DFT-r2SCAN gives rhombohedral intermetallic Ir₅Pd₂ (R3̄m) a net magnetic moment of 0.00 μB/atom.
DFT-HSE06 gives tetragonal AlTi₁₅O₃₂ (aluminum titanium oxide) (I4̄m2) (remark: the magnetic order is undecided) a net magnetic moment of 0.02 μB/atom.
DFT-r2SCAN predicts that monoclinic SnAlInZnN₄ (Pc) has a net magnetic moment of 0.00 μB/atom.
r2SCAN+rVV10 gives rhombohedral In₃Nb₂O₄ (indium niobium oxide) (R3̄m) a net magnetic moment of 0.00 μB/atom.
r2SCAN+rVV10 gives rhombohedral AlSiSe (R3̄m) a net magnetic moment of 0.00 μB/atom.
r2SCAN+rVV10 gives monoclinic ordered AgAlTe₁.₅Se₀.₅ (C2) a net magnetic moment of 0.00 μB/atom.
DFT-r2SCAN gives orthorhombic LaAgSe (lanthanum silver selenide) (Pnma) a net magnetic moment of 0.00 μB/atom.
DFT-r2SCAN predicts that tetragonal ZnRh₃GeTe (P4/nmm) has a net magnetic moment of 0.00 μB/atom.